First-principles data

TiNiGe, (110) film, about 8 Å thick (on the ordered crystal's own axes)
functional: PBEsol
electron affinity: 4.1 eV

monoclinic SrH₂PbO₂Br₂ (space group Cm), (010)-oriented surface, 8.1 Å film
functional: TM
electron affinity: 2.2 eV

rhombohedral SrCaNI (space group R3̄m), (112̄0)-oriented surface, 5.8 Å film
functional: PBEsol
electron affinity: 2.5 eV

CdHg4SSe4 (space group I-4m2), (100) surface, 4.3 Å film
functional: PBEsol
electron affinity: 4.2 eV

tetragonal ordered InP₀.₅Sb₀.₅ (space group I4̄2d), (110)-oriented surface, 4.4 Å film
functional: rMS-RPBEl
electron affinity: 3.4 eV

germanium(II) selenide, 2D slab
functional: r2SCAN+rVV10
remark: doubtful
electron affinity: 3.3 eV

monoclinic Ba₂SiO₂S₂ (space group P2₁/m), (010)-oriented surface, 12.1 Å film
functional: r2SCAN+D4
electron affinity: 1.9 eV

rhombohedral InGa₃AsSb₃ (space group R3m), (112̄0)-oriented surface, 4.3 Å film
functional: HISS
remark: doubtful: this k-mesh is coarse for a metal
electron affinity: 3.7 eV

UBi2O6 (space group P-3m1), (11-20) surface, 5.8 Å film
functional: HSE06
electron affinity: 2.9 eV

orthorhombic MgHgZnS₃ (space group Imm2), (100)-oriented surface, 7.9 Å film
functional: HSE06
electron affinity: 3.9 eV

InTe (space group R-3m), sheet, 2 layers
functional: HSE06+D3
electron affinity: 3.9 eV

CaHI (space group P4/nmm), sheet, 1 layer
functional: PBEsol+D3(BJ)
electron affinity: 2.7 eV

Mg2Cd2S3Te (space group R3m), (11-20) surface, 10.5 Å film
functional: PBEsol
electron affinity: 4.1 eV

SnZnSSe (space group R3m), sheet, 2 layers
functional: HSE06@PBE
remark: doubtful
electron affinity: 3.8 eV

tetragonal Al₃AsSb₂ (space group I4̄m2), (100)-oriented surface, 4.3 Å film
functional: r2SCAN+rVV10
electron affinity: 3.7 eV

rhombohedral scandium sesquitelluride (space group R3̄), (112̄0)-oriented surface, 14.1 Å film
functional: optB86b-vdW
electron affinity: 5.0 eV